Formula	Symmetry	Method	Calculated density [g/cc]	Mean nearest-neighbor separation [angstrom]	Unit cell dimension a [angstrom]	Lattice parameter c [angstrom]	Pd-site bond length averaged over the 3 nearest neighbours [angstrom]
BaSrPd₂Zn₂ intermetallic	#164	DFT-r2SCAN	6.247	2.835	4.436	8.871	2.561